First-principles data

Formula, System, Functional, Remark, Result
1L MoS2 + 2.9 Cl nm⁻², "recoil ejection of MoCl3 from the surface, kick along the outward normal to the group MoCl3 as a whole, which has 2 Mo-S bonds to the surface and whose Mo lies 2.06 Å below the highest atom, 1.40 nm² cell at 0 K", RPBE on r2SCAN geometries, not checked against measurements, unrelaxed removal energy of neutral MoCl3 (all atoms fixed) 2.86 eV
amorphous In-Ga-Zn oxide (In:Ga:Zn = 2:1:1), "O atom (neighbours Ga at 1.79 Å (which has 4 O), Ga at 1.89 Å (5 O), In at 2.13 Å (6 O); 3.44 Å from the defect) at an O vacancy holding two H (charge 0; as two H on metals; the missing O was bonded to 1 In, 2 Ga and 1 Zn; nearest metals Ga at 1.7 Å, Zn at 1.8 Å, In at 2.2 Å, Ga at 3.1 Å and In at 3.7 Å)", r2SCAN ΔSCF, not checked against measurements; a learned potential made the glass, O 1s core-level binding energy shift relative to the O average in the defect-free film -0.28 eV
bare Ru(0001), "band of the symmetric Ti-Cl stretch of Cl bonded to Ru and Ti (mixed with the Ru-Cl stretch of Cl bonded to Ru and Ti; one mode per cell) at the reacting site before the step TiCl3* → TiCl2* + Cl* (earlier: TiCl4 dissociates at its bond to Cl), 1.0 nm² cell", rev-vdW-DF2, not checked against measurements, surface-normal component of the infrared intensity per cell 9.5 km/mol
amorphous indium gallium oxide with an atomic In:Ga ratio of 1:1, "O atom (bonded to 3 In and 1 Ga; 3.67 Å from the defect) at an O vacancy holding one H (charge -1; as H on metal; the missing O was bonded to 3 In and 1 Ga; nearest metals Ga at 1.7 Å, In at 2.0 Å, In at 2.4 Å, In at 2.7 Å and In at 2.9 Å)", r2SCAN meta-GGA, "such values missed their lab check; a learned potential made the glass; the structure isn't a minimum in HSE06; it may ionize in a larger cell; metals trap two of the electrons, and in HSE06 such forms are almost never as stable as charge +1", NQCC C_Q for ¹⁷O 4.03 MHz; quadrupolar asymmetry parameter η_Q 0.32
thallium-doped 4H-SiC (P6_3mc) containing 1.3×10²¹ cm⁻³ of substitutional Tl_C (2.78% of that sublattice), "periodic array of neutral dopants, site beside 4 Si (hexagonal), at the undoped r2SCAN lattice, site symmetry 3m, no spin-orbit coupling", TASK on r2SCAN geometries, "not checked against measurements; another form is close in energy, and other methods may prefer it", Tl contribution to the conduction band minimum 7.5 %; conduction band edge spin splitting (minority minus majority) 0.021 eV
amorphous gallium zinc oxide with an atomic Ga:Zn ratio of 1:1, "Ga atom (bonded to 4 O at 1.79 to 1.86 Å), defect-free, quenched sample 6", r2SCAN meta-GGA, such values missed their lab check; a learned potential made the glass, ⁷¹Ga C_Q -11.4 MHz; quadrupolar asymmetry parameter η_Q 0.88
gaseous nBuNH2, name: butylamine, binary-encounter-Bethe (BEB) theory on G0W0 levels//ωB97X-D3(BJ), this method missed its lab check, maximum total ionisation cross section by electron impact 14.5 Å²
non-crystalline In–Ga–Zn oxide with [In]:[Ga]:[Zn] = 1:1:2, "O atom (bonded to 1 In and 2 Zn; 3.84 Å from the defect) at an O vacancy (charge 0; the missing O was bonded to 1 In and 2 Zn; nearest metals Zn at 1.9 Å, Zn at 2.0 Å, Ga at 2.7 Å, In at 2.7 Å and Zn at 3.5 Å)", r2SCAN meta-GGA, such values missed their lab check; a learned potential made the glass, NQCC C_Q for ¹⁷O 4.69 MHz; quadrupolar asymmetry parameter η_Q 0.33